{"compound": "monoclinic AgGe₂BO₆", "space_group": "C2/c", "method": "DFT (r2SCAN)", "conduction-band density-of-states effective mass [m₀]": 0.40, "effective DOS Nc (T = 300 K) [cm^-3]": 6.3e+18, "energy offset of the second conduction band from the first [eV]": 1.56, "mh [m₀]": 17, "hole density-of-states effective mass [m₀]": 24, "effective density of states in the valence band at 300 K [cm^-3]": 2.9e+21}
{"compound": "monoclinic Li₃Ce₂NpSe₆", "space_group": "C2/m", "method": "DFT (r2SCAN)", "average volume per atom [Å³ per atom]": 25}